| Compound | Theory | Result |
|---|---|---|
| atomic oxygen on the Pd monolayer supported on Pt(111) at a strain of +2.2% | the mean of r²SCAN and BEEF-vdW | O adsorption energy from 1/2 to 1 ML 0.31 eV; energy of swapping the top two layers under oxygen 0.022 eV/atom |
| atomic oxygen on the Ni monolayer supported on Cu(111) at a strain of +3% | RPA (VASP) | O adsorption energy from 1/2 to 1 ML -0.41 eV |